Simulation summary

crystal; space group; theory; result
LiEuS2O8; P-4n2; r2SCAN meta-GGA; "principal EFG component Vzz at the Li site 0.17 ×10²¹ V/m²; EFG asymmetry parameter η at the Li site 0.35; unsigned quadrupole coupling constant (QCC) of Li 0.164 MHz; frequency of the uppermost Li NQR line 0.084 MHz; principal EFG component Vzz at the S site 1.96 ×10²¹ V/m²; EFG asymmetry parameter η at the S site 0.33"
SrNiSn4; Cmcm; r2SCAN meta-GGA; "principal EFG component Vzz at the Sr site -1.76 ×10²¹ V/m²; EFG asymmetry parameter η at the Sr site 0.62; unsigned quadrupole coupling constant (QCC) of Sr 13.0 MHz; frequency of the uppermost Sr NQR line 2.10 MHz; principal EFG component Vzz at the Ni site -0.80 ×10²¹ V/m²; EFG asymmetry parameter η at the Ni site 0.33"
C4H16Cl2N8NiS4; I4; r2SCAN+rVV10; "principal EFG component Vzz at the S site 21.0 ×10²¹ V/m²; EFG asymmetry parameter η at the S site 0.17; unsigned quadrupole coupling constant (QCC) of S 35.2 MHz; frequency of the uppermost S NQR line 17.7 MHz"
Y6InS4; Cmcm; r2SCAN meta-GGA; "principal EFG component Vzz at the In site 6.80 ×10²¹ V/m²; EFG asymmetry parameter η at the In site 0.33; unsigned quadrupole coupling constant (QCC) of In 127 MHz; frequency of the uppermost In NQR line 21.0 MHz"
thallium zirconium tantalum oxide TlZr2TaO8; Cmmm; r2SCAN meta-GGA; "principal EFG component Vzz at the Ta site 11.6 ×10²¹ V/m²; EFG asymmetry parameter η at the Ta site 0.80; unsigned quadrupole coupling constant (QCC) of Ta 886 MHz; frequency of the uppermost Ta NQR line 177 MHz"
La2PdGe2; C2/m; r2SCAN meta-GGA; "principal EFG component Vzz at the Pd site 17.2 ×10²¹ V/m²; EFG asymmetry parameter η at the Pd site 0.01; unsigned quadrupole coupling constant (QCC) of Pd 274 MHz; frequency of the uppermost Pd NQR line 82.3 MHz"
Tl2H2Te; R-3m; r2SCAN+rVV10; "principal EFG component Vzz at the Tl site 2.09 ×10²¹ V/m²; EFG asymmetry parameter η at the Tl site 0.00; principal EFG component Vzz at the H site 3.08 ×10²¹ V/m²; EFG asymmetry parameter η at the H site 0.00; unsigned quadrupole coupling constant (QCC) of H 0.213 MHz; frequency of the uppermost H NQR line 0.159 MHz"
OsBr6Cl; C2/c; r2SCAN+rVV10; "principal EFG component Vzz at the Cl site 52.7 ×10²¹ V/m²; EFG asymmetry parameter η at the Cl site 0.05; unsigned quadrupole coupling constant (QCC) of Cl 104 MHz; frequency of the uppermost Cl NQR line 52.1 MHz"